DFT results

| Compound | Symmetry | Case | Theory | Hole mass (harmonic mean over directions) [m_e] |
|---|---|---|---|---|
| Mg<sub>3</sub>N<sub>2</sub> | P-3m1 | +1.5% biaxial strain in the (11-20) plane | mBJ | 0.600 |